Calculated properties

formula; space group; system; functional; remark; result
SiH3SiH2_ad on the Si termination of tetragonal WSi2(112) already bearing O adatoms at an areal density of 12.9 nm⁻²; -; 1.24 nm² cell; r2SCAN+rVV10//rev-vdW-DF2; "the same calculation in rev-vdW-DF2 missed its lab check on clean surfaces; the surface itself rearranges; may include a further rebuilding of the surface"; "formation energy relative to SiH4(g) and H2(g) -0.23 eV; adsorption energy penalty vs. the clean surface (positive = weaker binding) 0.78 eV"
monoclinic Ga2O3; -; Hg substituting for Ga (HgGa), charge +1, spin 1, on the Ga site with 6 O at a mean 2.00 Å, about Cs symmetry, nucleus: O with 3 Ga at 1.89 to 2.08 Å and 1 Hg at 2.20 Å, 2.2 Å from the atom with the most spin, mean of 2 alike; HSE06; -; "¹⁷O isotropic hyperfine coupling constant -21.6 MHz; axial component of the ¹⁷O hyperfine tensor, (A∥ − A_iso)/2 -16.8 MHz; ¹⁷O quadrupole coupling constant -3.11 MHz; EFG asymmetry parameter η 0.71; atomic spin population (Voronoi partitioning) 0.192 electrons; PAW-sphere s spin population of the atom 0.007 electrons"
HfF4(-111); -; reaction Hf* + F* + Ga(NMe2)3(g) → Hf(NMe2)* + GaF(NMe2)2(g) at a top Hf atom (originally bonded to 6 F), 1.78 nm² cell; r2SCAN+rVV10; not checked against measurements; reaction energy of ligand uptake 0.01 eV
amorphous In-Ga-Zn oxide (In:Ga:Zn = 1:3:6); -; "O atom (bonded to 1 In, 1 Ga and 1 Zn; 2.84 Å from the defect) at an O vacancy with one H 2.9 Å away (charge -1; as H on metal; the missing O was bonded to 1 Ga and 2 Zn; the metals nearest to the vacant site are Ga at 1.5 Å, Zn at 1.7 Å, Zn at 1.8 Å, Zn at 2.7 Å and Ga at 3.3 Å)"; r²SCAN; "not checked against measurements; a learned potential made the glass; metals trap two of the electrons, and in HSE06 such forms are almost never as stable as charge +1; without the cell's charged background, about 0.2 eV higher per unit of positive charge; with the core hole its sign may differ"; "initial-state O 1s core-level shift (CLS) from the mean O binding energy in the defect-free film -0.21 eV; initial-state O 1s core-level binding energy shift relative to the same atom in the defect-free structure 0.21 eV"
ordered Hf0.5Zr0.5O2; Pc; H–Y defect pair (H_i–Y_Zr), net spin 1 μB at charge -1 and 0 μB at charge -2, in a metastable form at charge -1; HISS + one-dimensional multiphonon theory with HSE06 coupling; "one charge is never the lowest (negative U); the host also self-traps holes; depends on where the coupling is taken; such values missed their lab check badly, and real capture can be far faster"; hole capture cross-section σ_p at room temperature via direct multiphonon emission, defect charge q = -2 before capture 2.7e-15 cm²
the aqueous cleavage of the Al-O bond of Al(OH)2(H2O)-OAl(OH)2(H2O) (a cluster model of Al2O3) by acetic acid; -; 3 further explicit waters, etchant at 1 mol/L, a path on which the metal first binds the new group; ωB97M-V/SMD//B3LYP-D4; "this method missed its lab check; includes the metal's uptake of water; the metal may hold too few waters; forms with a further bridge, which can be much lower, were left out"; "electronic energy of the pre-reaction complex with respect to the separated reactants -112.1 kJ/mol; electronic energy change from the separated reactants to the first transition state (forming the Al-O bond) -96.1 kJ/mol; E_el(TS2, Al–O cleavage) − E_el(separated reactants) -73.9 kJ/mol; ΔE_el(separated reactants → product complex) -109.3 kJ/mol"
a-GaZnO (Ga:Zn = 1:2); -; "O atom (bonded to 2 Ga and 1 Zn; 3.13 Å from the defect) at interstitial H (charge -1; as H on metal; nearest metals Zn at 1.6 Å, Zn at 2.0 Å, Zn at 2.7 Å, Zn at 2.9 Å and Zn at 3.0 Å)"; r²SCAN; "such values missed their lab check; a learned potential made the glass; usually not the lowest form at this charge; includes a lasting rearrangement of the glass"; "¹⁷O QCC (C_Q) 5.10 MHz; EFG asymmetry parameter η 0.59"
amorphous InGaZnO4 with 6.9 OH per nm²; -; "band of the rock of CH3 bonded to Si (the highest in wavenumber of 3 such; 3 modes per cell) at the reacting site after the step O-H* + SiMe3(NMe2) → O-SiMe3* + HNMe2, 1.2 nm² cell"; PBEsol; "such values missed their lab check in r2SCAN+rVV10; one small patch, and a learned potential made the glass; the product may have lower forms"; intensity-weighted average harmonic wavenumber 818 cm^-1
H2 adsorbate on Si-terminated NiSi2(111) bearing 7.8 H atoms nm⁻²; -; 1.15 nm² cell; rev-vdW-DF2; this method missed its lab check on clean surfaces; "E_ad (negative = bound) -0.05 eV; adsorption energy penalty vs. the clean surface (positive = weaker binding) 0.00 eV"
amorphous In-Ga-Zn oxide (In:Ga:Zn = 2:3:1); -; O atom (neighbours Ga at 1.86 Å (which has 4 O), Ga at 1.87 Å (4 O), In at 2.20 Å (6 O)), defect-free, quenched sample 6; LAK ΔSCF on r2SCAN geometries; "not checked against measurements; a learned potential made the glass"; O 1s chemical shift in binding energy, referenced to the average of all O sites in the defect-free film 0.59 eV
diamond-cubic Ge; -; substitutional Mn atom (MnGe), at the measured lattice, charge -1, spin 2, about Cs symmetry, nucleus: Mn with 4 Ge at 2.46 to 2.50 Å, part of the defect and with the most spin; HSE06; -; "atomic spin population (Voronoi partitioning) 4.479 electrons; PAW-sphere s spin population of the atom 0.042 electrons; p-projected spin magnetization within the atom's PAW sphere 0.049 electrons; N_d↑ − N_d↓ in the atom's PAW sphere 4.081 electrons"
a-InZnO (In:Zn = 1:2); -; "O atom (bonded to 1 In and 3 Zn; 3.23 Å from the defect) at an O vacancy (charge +2; the missing O was bonded to 1 In and 3 Zn; nearest metals Zn at 1.9 Å, Zn at 2.3 Å, In at 2.3 Å, Zn at 2.6 Å and Zn at 2.9 Å)"; r²SCAN; "such values missed their lab check; a learned potential made the glass"; "¹⁷O QCC (C_Q) 3.50 MHz; EFG asymmetry parameter η 0.54"
ligand-exchange reaction Cu(acac)2(g) + Al(C2H5)3(g) → Cu(C2H5)(acac)(g) + Al(C2H5)2(acac)(g); -; acac: acetylacetonate; PBE0-D3(BJ)//ωB97X-D3(BJ); "not checked against measurements; a far lower saddle may exist"; relative enthalpy of the transition state at 298 K, doublet path, step 1/2, versus separated reactants -17.3 kJ/mol
orthorhombic Cu3Al; Pmmn; freestanding 1.16-nm-thick (010)-oriented thin film, with the a axis shorter than b, 9 atomic layers, both faces Al/Cu-terminated; RPBE on rescaled r2SCAN geometries; not checked against measurements; "excess energy with respect to bulk at 0 K with metallic aluminum as the reference for surplus atoms 0.151 eV atom⁻¹; surface energy per nominal area at 0 K (excess atoms referenced to Al metal) 1.11 J m-2"
β-Si3N4(0001) surface with 6.0 NH2 and 6.0 NH groups per nm²; -; "N atom (in a molecule with no bond to the surface; bonded to 2 C and W; one of 2 alike) of intact adsorbed W(NtBu)2(NMe2)2, coverage 0.67 per nm²"; PBEsol ΔSCF on r2SCAN+rVV10 geometries; its lab check passed, but had no case like this; "binding energy E_b of the nitrogen 1s level with respect to the vacuum level of the surface without adsorbates (calibrated to one measured line) 402.73 eV; N 1s binding energy shift relative to the substrate peak 2.18 eV"
the gas-phase dissociative ionization e⁻ + YCl2(OiPr) → YCl(OiPr) + Cl⁺ + 2 e⁻; -; -; CCSD(T)//ωB97X-D3(BJ); not checked against measurements; thermochemical threshold at 0 K 18.20 eV